Calculated properties

At the DFT-r2SCAN level, NiHf11O24 (space group P-1) (species: CO2) shows an energy liberated on incorporation of CO₂ of 0.36 eV per molecule and a first-step CO₂ uptake by mass of 1.8 %.

According to DFT-r2SCAN, Sc2Ru2In (space group P4/mbm) has a bulk modulus B of 126 GPa.

According to r2SCAN+rVV10, CoAlO₂(OH)₂ (space group Pm, monoclinic) has a magnetization M of 0.0 μ_B/atom.

At the an optimally tuned hybrid (PBE-based, with a spin-orbit correction) level, BaBe₂O₃ (space group Cmcm, orthorhombic) shows a calculated difference between the minimum direct gap and the fundamental gap with the optimally tuned hybrid functional of 0.00 eV.

According to r2SCAN+U+rVV10, Cu23O12 (space group P-3m1) (remark: the magnetic order is undecided) has a largest site-resolved magnetic moment of 0.09 μB, a magnetization of 0.02 T and an abs((N_↑ − N_↓)/(N_↑ + N_↓)) at E_F of 72 %.

According to r2SCANh, Ag₆NbP₅N₁₂ (space group Pc, monoclinic) has a ρ of 6.34 g/cc.

According to r2SCAN+rVV10, Ti₄Sb₂S₁₁ (space group P1̄, triclinic) has a heat of formation of -1.1 eV atom⁻¹.

At the r2SCAN+D4 level, BiGeTeSeI (0001) (space group R3m, rhombohedral) shows a γ_surf of 0.1 J m-2.